Relaxed structures from a DFT study of a regular Si-N bond near the interface of nitrided SiO2 on Si(001)

They can include metastable forms and reference structures, such as a clean host or a free molecule. Learned potentials proposed many of the starting structures, and made any amorphous part.

A reaction's end (H7N9O79Si169), relaxed in r2SCAN:
264
Lattice="12.1738 0 0 0 12.1738 0 0.1774 0.0424 29.7856" pbc="T T T"
O 0.752 5.772 0.132
O 4.901 9.827 0.177
O 7.204 2.601 0.305
Si 1.608 0.33 0.382
Si 10.686 11.768 0.353
Si 8.754 3.055 0.551
O 1.304 3.413 0.643
Si 4.041 5.387 0.567
Si 10.727 7.855 0.573
Si 6.39 10.361 0.629
Si 5.777 1.916 0.676
Si 8.455 6.995 0.725
Si 3.474 9.244 0.759
Si 0.071 6.348 1.552
Si 9.774 1.28 1.755
Si 1.418 2.231 1.772
Si 10.941 9.872 1.775
Si 4.853 3.665 1.917
Si 8.602 4.967 1.882
Si 3.783 7.273 1.927
Si 7.353 8.64 1.93
Si 2.422 10.929 1.938
Si 6.107 0.039 2.008
Si 11.64 1.853 3.108
Si 10.556 5.445 3.086
Si 1.834 6.759 3.131
Si 8.02 0.623 3.235
Si 6.739 4.323 3.207
Si 9.183 9.285 3.245
Si 0.596 10.299 3.224
Si 3.081 2.983 3.272
Si 5.575 7.914 3.282
Si 4.234 11.641 3.292
Si 0.036 0.023 4.52
Si 7.376 2.479 4.549
Si 11.05 3.658 4.528
Si 2.427 4.893 4.501
Si 9.863 7.329 4.45
Si 6.161 6.098 4.625
Si 1.251 8.515 4.587
Si 4.898 9.768 4.579
Si 3.7 1.243 4.691
Si 8.584 11.026 4.662
Si 9.207 3.084 5.901
Si 0.658 4.282 5.922
Si 4.271 5.493 5.895
Si 8.038 6.723 5.883
Si 11.606 7.922 5.924
Si 3.085 9.14 5.933
Si 6.727 10.384 5.945
Si 1.834 0.619 5.953
Si 5.57 1.862 5.958
Si 10.434 11.615 5.961
Si 6.144 0.026 7.314
Si 9.808 1.27 7.29
Si 1.259 2.469 7.295
Si 4.913 3.692 7.286
Si 8.607 4.911 7.277
Si 0.048 6.106 7.287
Si 3.693 7.309 7.285
Si 7.376 8.537 7.262
Si 11.021 9.756 7.291
Si 2.471 10.961 7.293
Si 7.987 0.632 8.643
Si 6.752 4.317 8.629
Si 5.539 7.92 8.625
Si 9.185 9.155 8.642
Si 4.301 11.583 8.646
Si 11.619 1.872 8.662
Si 3.09 3.071 8.652
Si 10.412 5.519 8.66
Si 1.872 6.712 8.657
Si 0.669 10.341 8.665
Si 0.062 0.017 9.986
Si 3.685 1.235 9.995
Si 7.369 2.473 9.968
Si 11.033 3.707 10.013
Si 2.507 4.904 10.031
Si 6.151 6.127 10.027
Si 9.788 7.34 10.027
Si 1.262 8.519 10.043
Si 4.903 9.74 9.993
Si 8.579 10.974 10.004
Si 5.53 1.859 11.302
Si 9.193 3.099 11.328
Si 6.732 10.351 11.337
Si 10.424 11.575 11.341
Si 1.872 0.608 11.369
Si 0.684 4.291 11.388
Si 4.327 5.547 11.41
Si 7.973 6.726 11.404
Si 11.601 7.937 11.412
Si 3.087 9.131 11.398
Si 9.84 1.266 12.627
Si 6.083 12.189 12.638
Si 1.313 2.447 12.719
Si 4.987 3.681 12.684
Si 8.589 4.878 12.749
Si 12.219 6.099 12.761
Si 3.711 7.363 12.833
Si 7.341 8.559 12.751
Si 10.999 9.784 12.767
Si 2.425 10.945 12.754
Si 7.961 0.667 13.858
Si 11.649 1.821 14.046
Si 3.189 3.062 14.023
Si 4.271 11.565 14.043
Si 6.772 4.256 14.116
Si 10.418 5.423 14.13
Si 9.16 9.19 14.103
Si 1.828 6.739 14.152
Si 5.568 7.984 14.203
Si 0.614 10.361 14.2
Si 8.528 11.139 15.311
Si 3.759 1.236 15.385
Si 7.411 2.366 15.366
Si 2.523 4.848 15.373
Si 9.792 7.297 15.378
Si 12.188 0.057 15.535
Si 11.045 3.574 15.495
Si 6.165 6.052 15.501
Si 1.182 8.529 15.604
Si 4.96 9.89 15.558
Si 5.756 1.29 16.631
Si 1.868 0.924 16.742
Si 9.369 2.417 16.677
Si 0.88 3.874 16.718
Si 4.171 5.825 16.731
Si 7.934 6.979 16.725
Si 6.619 11.231 16.702
Si 10.116 12.182 16.699
Si 3.188 8.897 16.812
Si 11.38 8.075 16.892
O 3.713 7.364 17.036
O 7.249 8.493 17.019
H 10.793 9.443 16.95
O 1.392 2.41 17.287
H 5.582 1.851 17.997
O 0.72 4.89 17.982
O 2.337 12.157 18.006
O 9.028 3.218 18.112
O 4.226 5.167 18.228
N 9.963 11.346 18.249
O 0.419 10.486 18.387
N 7.184 10.806 18.364
Si 7.042 9.102 18.525
N 3.01 9.493 18.455
Si 1.959 10.804 18.823
Si 8.415 6.689 19.02
O 5.57 8.728 19.04
Si 8.475 11.666 19.105
Si 11.195 7.47 19.248
Si 11.202 10.585 19.215
O 8.197 1.095 19.295
O 8.139 8.283 19.416
Si 8.385 2.698 19.511
O 7.14 5.845 19.53
Si 0.841 5.227 19.557
Si 4.072 8.741 19.62
Si 3.809 5.593 19.743
N 9.95 6.208 19.681
O 0.432 6.796 19.739
O 6.908 3.29 19.882
O 3.709 7.196 19.957
O 2.343 4.98 20.094
N 10.975 9.024 20.058
O 11.883 4.351 20.316
O 1.97 11.05 20.419
O 11.339 11.71 20.398
Si 6.551 4.736 20.537
O 8.761 11.149 20.62
Si 10.36 4.801 20.713
O 4.953 4.926 20.681
N 9.394 3.297 20.801
O 4.044 9.626 20.984
Si 10.087 11.676 21.432
Si 2.913 10.584 21.646
Si 10.734 9.017 21.795
O 7.362 5.004 21.92
O 9.819 0.897 22.103
O 9.416 8.196 22.237
Si 9.298 2.4 22.315
O 10.466 5.344 22.261
O 3.472 11.942 22.315
O 10.488 10.499 22.437
O 12.027 8.469 22.608
O 2.149 9.718 22.761
O 7.829 2.235 23.026
O 5.838 0.487 23.108
O 10.362 3.009 23.351
O 5.456 5.5 23.432
Si 7.052 5.647 23.371
Si 10.972 4.488 23.547
O 7.42 7.218 23.534
Si 4.298 0.309 23.58
O 0.406 4.44 23.607
Si 0.94 9.116 23.625
Si 8.734 8.164 23.718
O 2.894 5.218 23.939
Si 6.981 1.228 23.993
O 3.849 1.769 24.159
O 8.395 9.648 24.309
O 7.789 4.783 24.526
O 7.919 0.079 24.583
Si 4.361 5.426 24.584
H 9.656 7.511 24.638
O 1.44 7.926 24.596
O 0.371 10.284 24.578
Si 1.58 4.638 24.686
O 4.127 11.39 24.768
O 10.364 5.023 24.941
O 10.287 11.465 25.088
O 6.182 1.971 25.236
Si 8.735 10.997 25.159
Si 4.624 2.471 25.432
O 4.488 6.814 25.404
O 1.895 3.298 25.526
O 4.648 4.096 25.47
Si 8.955 4.618 25.644
O 1.148 5.655 25.842
Si 11.641 10.899 25.754
Si 0.9 7.22 25.949
O 5.362 9.388 25.901
O 9.012 3.112 26.233
O 11.492 7.39 26.183
Si 4.353 10.645 26.17
Si 5.251 7.837 26.405
O 0.326 11.995 26.57
O 6.71 7.283 26.734
O 8.367 10.761 26.715
O 2.994 9.98 26.771
N 3.776 2.061 26.897
O 8.682 5.59 26.886
O 11.182 9.816 26.855
Si 2.289 2.948 27.06
O 9.159 8.151 27.149
O 1.664 7.782 27.244
Si 10.754 8.331 27.263
O 4.845 11.753 27.265
O 10.782 1.51 27.437
Si 8.106 6.972 27.461
Si 9.37 2.263 27.574
O 1.138 2.038 27.688
O 4.296 7.871 27.712
Si 2.887 8.677 27.743
Si 12.219 0.876 27.774
H 7.249 1.331 27.792
N 8.217 1.043 27.862
Si 4.198 0.86 28.05
O 2.339 4.252 28.048
Si 8.454 11.549 28.127
H 0.392 10.206 28.632
O 11.223 7.955 28.749
O 9.522 3.309 28.824
O 9.893 11.362 28.883
O 2.92 0.444 28.963
O 5.331 1.484 29.022
O 7.9 6.832 29.045
O 7.334 10.834 29.049
H 0.668 9.718 29.108
H 5.138 5.634 29.203
O 2.653 9.033 29.283
N 0.18 0.24 29.394
Si 2.1 4.706 29.605

A reaction's end (H7N9O79Si169), relaxed in r2SCAN:
264
Lattice="12.1738 0 0 0 12.1738 0 0.1774 0.0424 29.7856" pbc="T T T"
O 0.748 5.72 0.154
O 4.816 9.762 0.211
Si 10.408 11.637 0.233
O 7.3 2.594 0.365
H 0.83 11.995 0.356
Si 8.851 3.062 0.537
Si 6.302 10.359 0.538
Si 4.04 5.358 0.555
Si 10.81 7.916 0.576
Si 2.143 0.324 0.724
Si 5.844 1.937 0.654
O 1.314 3.364 0.737
Si 8.533 7.023 0.726
Si 3.387 9.226 0.797
Si 0.103 6.355 1.563
Si 9.869 1.266 1.698
Si 11.009 9.918 1.776
Si 1.555 2.242 1.906
Si 4.919 3.677 1.91
Si 8.681 4.983 1.865
Si 3.785 7.247 1.904
Si 7.4 8.692 1.864
Si 6.167 0.027 1.969
Si 2.685 10.878 2.217
Si 11.721 1.805 3.11
Si 10.608 5.455 3.095
Si 1.87 6.747 3.149
Si 8.098 0.622 3.186
Si 6.815 4.331 3.186
Si 5.625 7.926 3.228
Si 9.233 9.301 3.222
Si 0.665 10.347 3.242
Si 3.197 3.034 3.346
Si 4.469 11.604 3.464
Si 9.908 7.342 4.445
Si 7.441 2.473 4.521
Si 11.117 3.642 4.506
Si 0.096 0.025 4.568
Si 2.497 4.921 4.552
Si 6.219 6.115 4.591
Si 1.302 8.529 4.582
Si 3.795 1.255 4.736
Si 5.044 9.709 4.67
Si 8.649 11.034 4.65
Si 9.269 3.076 5.884
Si 0.71 4.27 5.926
Si 4.349 5.52 5.909
Si 8.089 6.726 5.876
Si 11.658 7.926 5.921
Si 3.149 9.136 5.94
Si 1.909 0.624 5.973
Si 5.66 1.874 5.982
Si 6.848 10.359 6.003
Si 10.483 11.611 5.977
Si 6.212 0.02 7.328
Si 9.856 1.27 7.295
Si 1.315 2.468 7.308
Si 4.983 3.706 7.295
Si 8.659 4.904 7.261
Si 0.094 6.102 7.282
Si 3.752 7.316 7.305
Si 7.465 8.515 7.303
Si 11.073 9.749 7.301
Si 2.534 10.956 7.301
Si 6.814 4.321 8.637
Si 5.598 7.924 8.641
Si 8.044 0.631 8.659
Si 11.669 1.865 8.666
Si 3.15 3.075 8.653
Si 10.459 5.513 8.655
Si 1.92 6.704 8.657
Si 9.258 9.138 8.675
Si 0.724 10.336 8.666
Si 4.361 11.581 8.652
Si 3.731 1.233 9.994
Si 7.415 2.471 9.976
Si 11.075 3.7 10.012
Si 2.551 4.899 10.035
Si 6.2 6.125 10.037
Si 9.844 7.321 10.046
Si 1.306 8.509 10.044
Si 4.952 9.739 10.004
Si 8.629 10.966 10.015
Si 0.105 12.181 9.988
Si 5.571 1.856 11.305
Si 9.237 3.093 11.331
Si 6.778 10.348 11.346
Si 10.47 11.565 11.348
Si 1.914 0.603 11.368
Si 0.724 4.282 11.388
Si 4.369 5.54 11.414
Si 8.017 6.719 11.414
Si 11.651 7.924 11.422
Si 3.129 9.124 11.399
Si 9.875 1.256 12.628
Si 6.118 12.185 12.641
Si 1.345 2.436 12.72
Si 5.017 3.672 12.689
Si 8.622 4.866 12.754
Si 0.082 6.084 12.766
Si 3.745 7.353 12.834
Si 7.375 8.551 12.757
Si 11.033 9.77 12.771
Si 2.457 10.937 12.753
Si 7.994 0.66 13.858
Si 11.68 1.809 14.047
Si 3.217 3.05 14.027
Si 4.301 11.557 14.041
Si 6.803 4.245 14.118
Si 10.448 5.411 14.132
Si 9.191 9.178 14.107
Si 1.86 6.727 14.152
Si 5.598 7.973 14.204
Si 0.644 10.352 14.201
Si 8.55 11.126 15.308
Si 3.779 1.221 15.389
Si 7.435 2.354 15.367
Si 2.538 4.833 15.375
Si 9.805 7.277 15.38
Si 12.208 0.043 15.537
Si 11.066 3.558 15.494
Si 6.184 6.036 15.501
Si 1.201 8.514 15.599
Si 4.98 9.878 15.553
Si 5.778 1.275 16.628
Si 1.884 0.908 16.746
Si 9.388 2.405 16.679
Si 0.893 3.857 16.719
Si 4.184 5.813 16.723
Si 7.946 6.961 16.73
Si 6.635 11.215 16.694
Si 10.13 12.172 16.697
Si 3.204 8.885 16.804
Si 11.395 8.055 16.884
H 10.803 9.421 16.945
O 3.736 7.355 17.025
O 7.261 8.476 17.017
O 1.414 2.396 17.289
H 5.606 1.832 17.996
O 0.706 4.863 17.986
O 2.337 12.137 18.013
O 9.041 3.204 18.116
O 4.218 5.156 18.219
N 9.963 11.332 18.242
N 3.011 9.475 18.446
O 0.41 10.464 18.372
N 7.187 10.788 18.358
Si 7.042 9.085 18.522
Si 1.95 10.777 18.813
Si 8.407 6.667 19.03
O 5.567 8.712 19.031
Si 8.475 11.65 19.097
Si 11.19 7.444 19.232
Si 11.196 10.564 19.205
O 8.196 1.078 19.286
O 8.129 8.261 19.421
Si 8.381 2.68 19.505
Si 0.827 5.206 19.56
O 7.139 5.823 19.555
Si 4.071 8.728 19.614
Si 3.793 5.579 19.732
N 9.945 6.185 19.684
O 0.425 6.777 19.733
O 6.898 3.266 19.861
O 3.705 7.183 19.954
N 10.951 8.998 20.031
O 2.33 4.965 20.09
O 11.873 4.336 20.332
O 1.936 10.998 20.411
O 11.331 11.685 20.395
Si 6.521 4.7 20.528
O 8.753 11.129 20.612
Si 10.347 4.779 20.725
O 4.925 4.889 20.662
N 9.375 3.277 20.808
O 4.045 9.625 20.972
Si 10.08 11.646 21.428
Si 2.882 10.542 21.64
Si 10.7 8.967 21.763
O 7.258 4.949 21.95
O 9.804 0.865 22.108
O 9.373 8.166 22.217
Si 9.271 2.368 22.317
O 10.43 5.318 22.273
O 3.377 11.919 22.32
O 10.477 10.447 22.411
O 11.997 8.369 22.537
O 2.134 9.618 22.722
O 7.79 2.21 23.006
O 5.738 0.524 23.063
Si 6.904 5.672 23.349
O 10.318 2.983 23.368
O 5.303 5.58 23.425
O 7.309 7.236 23.442
Si 4.206 0.328 23.565
Si 10.887 4.475 23.586
Si 0.904 9.014 23.557
O 0.314 4.465 23.729
Si 8.629 8.156 23.667
Si 6.894 1.231 23.959
O 2.788 5.245 24.067
O 3.753 1.785 24.155
O 8.247 9.635 24.236
O 7.608 4.848 24.547
O 0.28 10.191 24.453
O 7.797 0.058 24.558
Si 4.282 5.45 24.645
H 9.507 7.515 24.644
O 1.387 7.859 24.579
Si 1.484 4.645 24.816
O 4.053 11.413 24.755
O 10.206 5.013 24.943
O 10.167 11.384 24.956
Si 8.612 10.965 25.098
O 6.105 1.975 25.199
Si 4.554 2.475 25.421
O 4.602 4.095 25.47
O 4.468 6.788 25.54
O 1.78 3.276 25.617
Si 8.782 4.674 25.646
Si 11.568 10.902 25.574
O 5.246 9.407 25.893
O 1.071 5.672 25.98
Si 0.849 7.249 25.981
O 11.443 7.467 26.204
Si 4.299 10.705 26.171
O 0.25 12.135 26.161
O 8.725 3.184 26.261
Si 5.174 7.892 26.494
O 8.297 10.735 26.665
O 11.211 9.929 26.823
O 2.932 10.12 26.841
N 3.743 2.051 26.905
O 8.595 5.7 26.854
O 6.663 7.447 26.861
O 10.75 1.755 27.045
Si 2.216 2.845 27.121
O 1.61 7.902 27.235
O 9.172 8.232 27.248
O 4.891 11.815 27.203
Si 10.767 8.453 27.288
Si 12.038 0.88 27.444
Si 9.304 2.292 27.488
Si 8.084 7.067 27.504
O 1.114 1.849 27.747
O 4.198 7.987 27.789
Si 2.794 8.811 27.801
N 8.245 1.002 27.866
Si 4.329 0.916 28.048
H 7.304 1.365 28.017
O 2.26 4.137 28.116
Si 8.228 11.476 28.1
H 12.189 11.137 28.549
N 11.697 12.008 28.737
O 9.556 3.27 28.781
O 11.337 8.189 28.768
O 6.901 10.911 28.832
O 5.525 1.601 28.912
O 3.21 0.496 29.128
O 7.928 6.836 29.081
H 5.097 5.614 29.161
O 9.342 10.99 29.191
O 2.488 9.203 29.333
Si 2.085 4.639 29.658

A reaction's end (H7N9O79Si169), relaxed in HSE06:
264
Lattice="12.1738 0 0 0 12.1738 0 0.1774 0.0424 29.7856" pbc="T T T"
O 0.742 5.756 0.164
O 4.912 9.82 0.2
O 7.204 2.597 0.336
Si 1.606 0.335 0.39
Si 10.689 11.777 0.363
Si 8.751 3.054 0.571
Si 4.027 5.381 0.591
Si 10.727 7.854 0.599
Si 6.395 10.364 0.647
Si 5.774 1.915 0.69
O 1.3 3.404 0.669
Si 8.464 6.99 0.747
Si 3.478 9.245 0.762
Si 0.066 6.342 1.576
Si 9.776 1.281 1.771
Si 1.414 2.223 1.794
Si 10.938 9.879 1.786
Si 4.853 3.662 1.933
Si 8.601 4.964 1.904
Si 3.775 7.274 1.938
Si 7.353 8.638 1.941
Si 2.421 10.928 1.941
Si 6.103 0.039 2.024
Si 11.637 1.851 3.127
Si 10.554 5.443 3.103
Si 1.831 6.76 3.148
Si 8.02 0.621 3.246
Si 6.736 4.322 3.222
Si 0.595 10.299 3.23
Si 3.081 2.979 3.287
Si 5.572 7.913 3.289
Si 9.182 9.286 3.254
Si 4.229 11.639 3.302
Si 0.036 0.019 4.53
Si 11.051 3.657 4.542
Si 2.427 4.892 4.51
Si 9.861 7.33 4.457
Si 7.375 2.477 4.558
Si 6.158 6.099 4.634
Si 1.249 8.517 4.596
Si 4.895 9.766 4.584
Si 3.699 1.24 4.704
Si 8.582 11.025 4.671
Si 9.206 3.083 5.908
Si 0.66 4.281 5.93
Si 4.269 5.492 5.901
Si 8.037 6.723 5.887
Si 11.603 7.922 5.93
Si 3.085 9.138 5.938
Si 6.724 10.382 5.95
Si 1.832 0.617 5.961
Si 5.571 1.859 5.965
Si 10.433 11.612 5.967
Si 6.144 0.024 7.318
Si 9.809 1.268 7.294
Si 1.26 2.467 7.3
Si 4.913 3.691 7.289
Si 8.606 4.911 7.279
Si 0.048 6.106 7.29
Si 3.692 7.307 7.288
Si 7.376 8.536 7.264
Si 11.02 9.755 7.295
Si 2.471 10.959 7.296
Si 7.988 0.63 8.643
Si 6.752 4.316 8.629
Si 5.539 7.918 8.624
Si 9.183 9.153 8.642
Si 4.301 11.581 8.647
Si 11.62 1.87 8.664
Si 3.091 3.07 8.654
Si 10.412 5.518 8.659
Si 1.872 6.71 8.657
Si 0.67 10.338 8.665
Si 0.064 0.014 9.982
Si 3.687 1.233 9.993
Si 7.371 2.471 9.965
Si 11.034 3.707 10.011
Si 2.507 4.903 10.03
Si 6.151 6.126 10.025
Si 9.788 7.338 10.024
Si 1.262 8.516 10.04
Si 4.903 9.737 9.99
Si 8.58 10.972 10.001
Si 5.532 1.856 11.297
Si 9.194 3.099 11.322
Si 6.733 10.349 11.33
Si 10.427 11.571 11.333
Si 1.874 0.605 11.364
Si 0.684 4.29 11.384
Si 4.327 5.545 11.406
Si 7.973 6.724 11.399
Si 11.601 7.934 11.406
Si 3.088 9.128 11.392
Si 9.842 1.263 12.613
Si 6.085 12.186 12.63
Si 1.316 2.446 12.71
Si 4.99 3.679 12.676
Si 8.59 4.877 12.744
Si 7.342 8.558 12.741
Si 2.427 10.941 12.745
Si 12.218 6.098 12.755
Si 3.712 7.361 12.826
Si 11.002 9.781 12.756
Si 7.966 0.664 13.844
Si 11.651 1.817 14.03
Si 3.193 3.058 14.012
Si 4.274 11.559 14.032
Si 6.775 4.253 14.108
Si 10.418 5.423 14.125
Si 1.827 6.739 14.143
Si 9.164 9.187 14.089
Si 5.57 7.982 14.191
Si 0.616 10.356 14.188
Si 7.415 2.358 15.35
Si 8.537 11.136 15.293
Si 3.761 1.228 15.37
Si 2.523 4.845 15.358
Si 9.791 7.3 15.371
Si 12.192 0.055 15.515
Si 11.047 3.566 15.478
Si 6.168 6.053 15.487
Si 4.965 9.885 15.545
Si 1.183 8.529 15.595
Si 5.763 1.275 16.606
Si 1.869 0.918 16.725
Si 9.372 2.406 16.66
Si 0.882 3.865 16.698
Si 4.171 5.828 16.71
Si 7.931 6.983 16.717
Si 6.631 11.221 16.678
Si 10.122 12.179 16.68
Si 3.192 8.898 16.802
Si 11.377 8.089 16.88
H 10.796 9.461 16.931
O 3.715 7.366 17.009
O 7.234 8.487 17.013
O 1.394 2.403 17.262
H 5.588 1.834 17.972
O 0.719 4.878 17.96
O 2.332 12.15 17.988
O 9.036 3.208 18.094
O 4.226 5.172 18.204
N 9.975 11.35 18.23
N 7.199 10.806 18.338
N 3.016 9.493 18.445
O 0.426 10.472 18.386
Si 7.042 9.106 18.515
Si 1.964 10.804 18.815
Si 8.416 6.69 19.009
O 5.572 8.757 19.047
Si 8.485 11.67 19.079
Si 11.191 7.472 19.234
Si 11.204 10.58 19.201
O 8.205 1.096 19.273
O 8.134 8.279 19.402
Si 8.391 2.697 19.493
Si 0.84 5.226 19.531
O 7.155 5.835 19.524
Si 4.072 8.744 19.614
Si 3.813 5.594 19.719
N 9.953 6.21 19.667
O 0.428 6.794 19.706
O 6.916 3.287 19.866
O 3.722 7.195 19.934
N 10.969 9.022 20.048
O 2.344 4.989 20.066
O 11.884 4.353 20.292
O 1.986 11.06 20.407
O 11.347 11.705 20.38
Si 6.554 4.729 20.524
O 8.771 11.155 20.593
Si 10.366 4.802 20.698
O 4.956 4.921 20.652
N 9.394 3.304 20.786
O 4.027 9.61 20.987
Si 10.093 11.682 21.405
Si 2.909 10.584 21.644
Si 10.727 9.028 21.785
O 7.346 4.994 21.916
O 9.83 0.906 22.066
O 10.484 5.335 22.245
O 9.412 8.213 22.239
Si 9.304 2.4 22.297
O 3.48 11.933 22.318
O 10.481 10.511 22.418
O 12.019 8.489 22.6
O 2.13 9.735 22.759
O 7.844 2.222 23.021
O 5.839 0.494 23.1
O 10.372 3.005 23.331
O 5.451 5.511 23.424
Si 7.046 5.647 23.363
Si 10.976 4.482 23.537
O 7.425 7.213 23.521
Si 4.305 0.303 23.581
O 0.408 4.438 23.624
Si 0.924 9.13 23.624
Si 8.727 8.172 23.716
Si 6.983 1.227 23.987
O 2.893 5.236 23.955
O 3.846 1.754 24.169
O 8.373 9.647 24.319
O 7.78 4.787 24.522
O 7.911 0.075 24.585
Si 4.367 5.43 24.585
H 9.651 7.526 24.638
O 1.413 7.936 24.594
O 0.357 10.29 24.585
Si 1.582 4.65 24.699
O 4.152 11.383 24.767
O 10.348 5.019 24.92
O 10.271 11.439 25.103
O 6.181 1.971 25.223
Si 8.717 10.992 25.171
Si 4.625 2.469 25.43
O 4.518 6.807 25.415
O 1.907 3.318 25.541
O 4.654 4.091 25.453
Si 8.947 4.625 25.638
O 1.147 5.671 25.847
Si 11.631 10.893 25.769
O 5.364 9.389 25.92
Si 0.891 7.233 25.952
O 11.486 7.389 26.204
Si 4.359 10.65 26.176
O 9.012 3.131 26.251
Si 5.255 7.839 26.421
O 0.302 12.003 26.574
O 8.353 10.776 26.73
O 6.71 7.302 26.779
O 2.999 9.986 26.768
N 3.785 2.074 26.905
O 8.678 5.608 26.87
O 11.201 9.812 26.881
Si 2.295 2.953 27.072
O 1.657 7.805 27.239
O 9.163 8.157 27.167
Si 10.758 8.331 27.287
O 4.831 11.763 27.272
O 10.787 1.539 27.456
Si 8.114 6.977 27.478
Si 9.372 2.281 27.59
O 1.147 2.03 27.678
O 4.282 7.867 27.711
Si 2.886 8.688 27.74
Si 12.216 0.884 27.779
H 7.256 1.345 27.803
N 8.223 1.057 27.873
Si 4.198 0.873 28.06
O 2.332 4.242 28.076
Si 8.454 11.563 28.142
O 9.514 3.317 28.846
O 11.211 7.949 28.774
H 0.343 10.182 28.754
O 9.892 11.381 28.895
O 2.924 0.469 28.981
O 5.331 1.49 29.035
O 7.933 6.816 29.061
O 7.344 10.853 29.077
H 5.118 5.635 29.225
H 0.664 9.704 29.216
O 2.664 9.053 29.278
N 0.181 0.247 29.399
Si 2.089 4.695 29.631
